DFT results

When O on Sb's site in Ti2FePtSb2 in I-42d is calculated with r2SCAN with HSE06 band edges, the free-to-bound emission linewidth at 300 K (hole capture in charge state -1) is 0.19 eV.
We ran r2SCAN+rVV10 on the (10-2) surface of NbS3-I in P-1 (ending in S over half a plane of S and S) and found that its E_surf is 0.40 J m⁻².
We ran HSE06 on S on O's site next to S on O's site in monoclinic HfO2 in P21/c (remark: S_O–S_O(+6) may not be converged; the host may rearrange around S_O–S_O(+6); a level of S_O–S_O may be missing) and found that its ε(4+/6+) − E_v is 1.26 eV and its E_c − ε(4+/6+) is 4.42 eV.
When In on Cu's site in Cu2In2TeS3 in C2 is calculated with r2SCAN with HSE06 band edges (remark: further charges may be stable), the ε(0/2+) − E_v is 0.85 eV and the E_c − ε(0/2+) is 0.19 eV.
We ran r²SCAN on a (10-10)-oriented ScAl2F9 surface in P-3m1, No. 164 (half a layer of F termination above AlF, 2 F and ScF, from the bulk band edges) and found that its ionization energy is 11.31 eV.
When a vacancy on the selenium sublattice in CuAlSeS in I2_12_12_1, No. 24 is calculated with DD-RSH-CAM, the ε(0/2+) − E_v is 0.97 eV, the E_c − ε(0/2+) is 2.38 eV, the ε(−/0) − E_v is 2.27 eV, the E_c − ε(−/0) is 1.08 eV, the ε(2−/−) − E_v is 2.87 eV and the E_c − ε(2−/−) is 0.48 eV.
We ran r2SCAN with HSE06 band edges on substitutional aluminum on the silicon site in monoclinic Cu2SiS3 and found that its ε(−/0) − E_v is 0.18 eV and its E_c − ε(−/0) is 2.27 eV.
When substitutional chlorine on the sulfur site in Th2S5 in Pbcn, No. 60 (site 4c at 0 0.75 0.25) is calculated with r2SCAN with HSE06 band edges (remark: further charges may be stable), the ε(−/+) − E_v is 2.20 eV, the E_c − ε(−/+) is 0.53 eV, the ε(3−/−) − E_v is 2.24 eV and the E_c − ε(3−/−) is 0.50 eV.
When substitutional cerium on the magnesium site in high-pressure clinoenstatite (magnesium metasilicate) in C2/c, No. 15 (site 4e at 0 0.73 0.25) is calculated with r2SCAN with HSE06 band edges, the emission linewidth at 300 K for electron capture by the +2 charge state is 0.73 eV.
When a small electron polaron in Cd5SeS4 in R3m, No. 160 is calculated with r2SCAN+rVV10 (remark: no self-trapped carrier was found), the stabilisation energy of the self-trapped state is 0.00 eV.
We ran HSE06 on N on Se's site in BaAsSe3 in P21/c (site 4e at 0.13 0.19 0.95) and found that its ε(0/+) − E_v is 0.90 eV, its E_c − ε(0/+) is 1.51 eV, its ε(−/0) − E_v is 0.95 eV and its E_c − ε(−/0) is 1.47 eV.
We ran r2SCAN with HSE06 band edges on W on Ga's site in wurtzite GaN in P63mc (remark: further charges may be stable) and found that its number of unpaired spins in charge state +3 is 0.00, its number of unpaired spins in charge state +2 is 1 and its number of unpaired spins in charge state +1 is 2.
We ran r²SCAN on a (101)-oriented Ti2Fe2RhIrAl2 surface in P-4m2, No. 115 (2 Ti termination above RhIr and, on the other side, 2 Fe termination above 2 Al) and found that its averaged surface energy E_surf is 3.20 J m⁻² and its directionally averaged mean tensile surface stress f is 0.6 N/m.
We ran r2SCAN+rVV10 with HSE06 band edges on substitutional silicon on the aluminum site in defect chalcopyrite CdAl2Te4 (site 2b at 0 0 0.5) and found that its free-to-bound emission linewidth at 300 K (hole capture in charge state 0) is 0.30 eV.
We ran r2SCAN with HSE06 band edges on interstitial H in ceria (CeO2) in Fm-3m and found that its zero-phonon line (ZPL) for hole capture at q = 0 is 3.00 eV, its reorganization energy for hole capture by the q = 0 defect is 0.51 eV, its average vibrational quantum for hole capture by a center of charge 0 is 65 meV, its Huang–Rhys factor S (lower bound, hole capture, q = 0) is 7.9, its classical barrier for nonradiative hole capture in charge state 0 is 3.05 eV and its PL band maximum ħω_max for radiative capture of a VBM hole in charge state 0 is 2.49 eV.
We ran r²SCAN on substitutional tellurium on the arsenic site neighboring substitutional tellurium on the arsenic site in aluminum arsenide (remark: the host may rearrange around Te_As–Te_As(0)) and found that its ε(0/2+) − E_v is 1.70 eV.
When substitutional lithium on the magnesium site in olivine-type Mg2GeS4 (site 4c at 0.23 0.25 0.5) is calculated with r2SCAN with HSE06 band edges (remark: further charges may be stable), the ε(−/+) − E_v is 0.71 eV and the E_c − ε(−/+) is 2.78 eV.
We ran r²SCAN on a (001)-oriented SrAu3Al2 surface in Pnma, No. 62 (Sr (out of SrAu) termination above Au (out of SrAu) and 2 Al) and found that its E_surf is 1.06 J m⁻².
We ran r2SCAN+rVV10 with HSE06 band edges on substitutional tin on the indium site in indium(III) telluride in I4_1md, No. 109 and found that its ε(0/+) − E_v is 0.86 eV, its E_c − ε(0/+) is 1.06 eV, its ε(−/0) − E_v is 1.05 eV and its E_c − ε(−/0) is 0.86 eV.
When an interstitial oxygen atom neighboring an interstitial oxygen atom in 4H-silicon carbide is calculated with r²SCAN (remark: O_i–O_i(+2) can rearrange into a lower defect), the metastable ε(+/2+) − E_v is 0.19 eV.
When a statistically disordered mixed crystal of LuV0.5P0.5O4 in I4_1/amd, No. 141 is calculated with r²SCAN, the cell volume per atom is 12.1 A^3/atom.
We ran HSE06 on Si on As's site next to Si on Ga's site in zinc-blende GaAs in F-43m and found that its association energy for E_F at the VBM (positive means attraction) is 0.61 eV, its association energy for E_F at midgap (positive means attraction) is 0.61 eV, its association energy for E_F at the CBM (positive means attraction) is 0.61 eV and its association energy for neutral pair from neutral constituents (positive means attraction) is 1.96 eV.
We ran r2SCAN with HSE06 band edges on a vacancy on the cobalt sublattice in cobalt diarsenide in P2_1/c, No. 14 (in the growth that favours it most) (remark: further charges may be stable) and found that its defect formation energy with E_F halfway between the VBM and CBM is 2.86 eV.
When a (100)-oriented Bi3PS3 surface in P2_1/m, No. 11 (S termination above Bi, from the bulk band edges) is calculated with HSE06, the CBM depth below vacuum is 4.53 eV.
We ran r2SCAN with HSE06 band edges on interstitial H in Pb2ZrTiO6 in P4mm and found that its ε(0/+) − E_v is 2.85 eV and its E_c − ε(0/+) is 0.63 eV.
When Ge migration by the interstitial mechanism in CaF2 in Fm-3m (fluorite-type, charge 0) is calculated with HSE06, the energy barrier for three-dimensional migration is 0.89 eV.
When Ni on Al's site in AuAlSe2 in Ibam is calculated with r2SCAN+rVV10 with HSE06 band edges, the number of unpaired spins in charge state -1 is 2 and the number of unpaired spins in charge state -2 is 1.
We ran r2SCAN+rVV10 on a (100)-oriented Ba3AlAs3 surface in Cmce, No. 64 (2 Ba termination above 2 As) and found that its mean in-plane tensile surface stress is 0.8 N/m.
We ran r²SCAN on a (210)-oriented LaAu surface in Pnma, No. 62 (Au termination above La) and found that its mean in-plane tensile surface stress is 0.9 N/m.
We ran r²SCAN on the (100) surface of Y2MnS4 in Cmc21 (ending in Y2MnS4 over Y2MnS4) and found that its surface relaxation Δz of the outer Y atoms (relative to the slab center, outward positive) is -0.19 Å and its surface relaxation Δz of the outer Mn atoms (relative to the slab center, outward positive) is -0.42 Å.
When a (10-11)-oriented DyZnPO surface in R-3m, No. 166 (Zn termination above P and O) is calculated with r²SCAN, the E_surf is 1.14 J m⁻².
When a tellurium interstitial in Ta6O13(TeO3)2 in P6_3/m, No. 176 is calculated with HSE06 (remark: further charges may be stable), the ε(2−/−) − E_v is 3.08 eV and the E_c − ε(2−/−) is 1.25 eV.